Calculated properties

Task: estimate the ωB97M-V/SMD//B3LYP-D4 result for the aqueous-phase attack of the OH⁻ ion that cleaves the Si–N bond of Si(OH)2F-NHSiH3 (a cluster representing silicon nitride) (3 additional explicit water molecules, 1 M etchant, associative mechanism) (remark: this method missed its lab check; the change with temperature is unreliable; ωB97M-V's Si-N barriers are far below those from measured etch rates).
Answer: ΔG‡(80 °C, largest rise from reactants or any earlier minimum) 51.3 kJ mol⁻¹ and log10(k_Eyring/s⁻¹) per bond at 80 °C with 1 mol/L etchant 5.3

Q: What does HSE06 give for interstitial H near the interface of nitrided SiO2 on 4H-SiC(11-20) (3.8 Å into the 4H-SiC from interface 2, bonded to 1 C + 1 Si at charge +1, bonded to 3 Si at charge -1) (remark: one site in one model; a metastable level; this method missed its lab check)?
A: The 0/-1 trap level above the valence band edge of amorphous SiO2 is 3.76 eV and the E_CBM(a-SiO2) − ε(0/-1) is 3.71 eV.